First-principles data

PBEsol gives the step along [01-1] (that of faces tilted towards (111)) on the (211) surface of W in No. 229 (unreconstructed, one layer high, from the vicinal (533) surface with terraces 14.6 Å wide, mean over the W atoms with 12 neighbours within 3.28 Å) an outward displacement from the bulk site (normal to the vicinal surface) of 0.01 Å, a mean change in its bond lengths from the bulk of -1.1 % and a centre of its occupied d states (relative to the Fermi level) of -2.74 eV.
PBEsol predicts that a kink in the B step (close-packed, with a triangular microfacet) on the (111) surface of Ni in No. 225 (unreconstructed, from the vicinal (9 11 5) surface with kinks 6.1 Å apart and terraces 7.1 Å wide, mean over the Ni atoms with 9 neighbours within 2.94 Å) has an outward displacement from the bulk site (normal to the vicinal surface) of -0.02 Å, a mean change in its bond lengths from the bulk of -0.7 %, a centre of its occupied d states (relative to the Fermi level) of -1.84 eV and an atomic magnetic moment of 0.69 μB.
r2SCAN gives the (111) surface of TaN in Fm-3m (17.8 Å slab, relaxed in the 1×1 cell, cut between atomic planes 1.27 Å apart, with Ta outermost on one side and N on the other, on the side cut with Ta outermost, for the outermost Ta atom) (remark: in r2SCAN the structure is unstable, or nearly so, even before it's strained; may depend on the slab's thickness; the slab may have begun to change phase, so it may depend on the thickness; the clean faces are a reconstruction, which may need heat to form; the slab has begun to turn into another phase) an outward displacement from the bulk site of 0.16 Å, a lateral displacement from the bulk site of 1.77 Å, a Bader charge of 0.95 e and a shortest Ta-N distance of 2.11 Å.
r2SCAN gives the (210) surface of LiF in Fm-3m (16.1 Å slab, relaxed in the 1×1 cell, cut between atomic planes 0.89 Å apart, with Li and F outermost on both sides, for the outermost F atom) an outward displacement from the bulk site of 0.01 Å, a lateral displacement from the bulk site of 0.14 Å, a Bader charge of -0.91 e and a shortest F-Li distance of 1.877 Å.
r2SCAN gives a (110) slab of zinc telluride ZnTe in No. 216 (19.5 Å slab, relaxed in the 1×1 cell, cut between atomic planes 2.16 Å apart, with Zn and Te outermost on both sides, for the Te atom 2.38 Å below the outermost atom) an outward displacement from the bulk site of -0.02 Å, a lateral displacement from the bulk site of 0.02 Å, a Bader charge of -0.58 e and a shortest Te-Zn distance of 2.584 Å.
r2SCAN predicts that the (111) surface of CuZn in Pm-3m (16.9 Å slab, relaxed in the 1×1 cell, cut between atomic planes 0.84 Å apart, with Zn outermost on one side and Cu on the other, on the side cut with Cu outermost, for the Cu atom 1.22 Å below the outermost atom) (remark: may depend on the slab's thickness) has an outward displacement from the bulk site of 0.18 Å, a lateral displacement from the bulk site of 0.00 Å, a Bader charge of -0.14 e and a shortest Cu-Zn distance of 2.491 Å.
r2SCAN predicts that a (101) slab of gallium oxide Ga2O3 in No. 12 (β-gallia-type structure, axes b < c < a, β = 104°, 16.4 Å slab, relaxed in the 1×1 cell, a corrugated cut whose sides interlock by 1.27 Å, with Ga outermost on both sides, for the Ga atom 0.63 Å below the outermost atom) (remark: may depend on the slab's thickness; the clean faces are a reconstruction, which may need heat to form) has an outward displacement from the bulk site of 0.72 Å, a lateral displacement from the bulk site of 1.74 Å, a Bader charge of 1.90 e and a shortest Ga-O distance of 1.763 Å.
PBEsol predicts that a kink in the B step (close-packed, with a triangular microfacet) on the (111) surface of Al in No. 225 (unreconstructed, from the vicinal (17 19 9) surface with kinks 12.8 Å apart and terraces 8.2 Å wide, for the Al atom with 10 neighbours within 3.41 Å) has an outward displacement from the bulk site (normal to the vicinal surface) of 0.18 Å and a mean change in its bond lengths from the bulk of 0.9 %.